Calculated properties

At the vdW-DF2 level, SiH3(NMe2) adsorbed on bare Ag(111) (coverage 0.87 per nm², intact) (remark: the same calculation in r2SCAN+rVV10 missed its lab check) shows an adsorption energy (negative if bound) of -0.50 eV. According to optB88-vdW//rev-vdW-DF2, RhCl(CO)₂ on Si-terminated MnP-type RhSi(011) (cell axes b < a < c) pre-covered with 7.6 Cl/nm² (1.58 nm² cell) (remark: the same calculation in rev-vdW-DF2 missed its lab check on clean surfaces; the layer rearranges into a higher form than its reference, and a lower one may exist; an adsorbed state may be short-lived) has an adsorption energy E_ads (negative = bound) of -1.94 eV.